First-principles data

SevenNet-l3i5 (machine-learned potential) predicts that InTh$_{2}$ (I4/mcm) has a lowest optical phonon at the zone centre (negative if imaginary) of 38.02 cm⁻¹.
PET-OMAD-S (machine-learned potential) predicts that Au$_{2}$Na$_{4}$CSe (Amm2) has a lowest optical phonon at the zone centre (negative if imaginary) of 24.55 cm⁻¹.
PET-MAD-S 1.6 (machine-learned potential) predicts that InSbSeTe2 (Imm2) has a lowest optical phonon at the zone centre (negative if imaginary) of -43.72 cm⁻¹.
PET-OMat-S (machine-learned potential) predicts that Cu$_{2}$Na$_{2}$SeTe (P4mm) has a lowest optical phonon at the zone centre (negative if imaginary) of -25.69 cm⁻¹.
SevenNet-0 (machine-learned potential) gives Ga$_{2}$InScS$_{6}$ (R3) a lowest optical phonon at the zone centre (negative if imaginary) of 57.01 cm⁻¹.
PET-OMAD-S (machine-learned potential) predicts that TiMoTa$_{2}$Si$_{4}$ (Pmm2) has a lowest optical phonon at the zone centre (negative if imaginary) of 82.47 cm⁻¹.
DFT-r2SCAN gives Nb$_{3}$TaAs$_{2}$P$_{2}$ (Pmm2) a lowest optical phonon at the zone centre (negative if imaginary) of 77.41 cm⁻¹.
PET-OMat-S+D3(BJ) (machine-learned potential) predicts that Sn$_{3}$TiS$_{7}$Se (P3m1) has a lowest optical phonon at the zone centre (negative if imaginary) of 14.26 cm⁻¹.